vdW-DF run on cubic Laves phase YIr2, -0.5% biaxial strain in the (001) plane finished: density of states within about 0.2 eV of the Fermi level = 0.556 states/eV per atom
PET-OMat-S (machine-learned potential) run on RuAg in P-6m2 finished: energy of formation = 0.57 eV per atom